Computed values

1. monoclinic HfO2 in P21/c, interstitial C, charge +1, spin 1/2, about C1 symmetry, nucleus: Hf with 7 O at 2.03 to 2.22 Å, 3.0 Å from the atom with the most spin: hybrid DFT (HSE06) (remark: the isotropic part lacks core polarization) smallest-magnitude principal value of the ¹⁷⁷Hf hyperfine tensor 31.4 MHz, principal component of A(¹⁷⁷Hf) with the second-largest magnitude 31.9 MHz, largest-magnitude principal value of the ¹⁷⁷Hf hyperfine tensor 37.8 MHz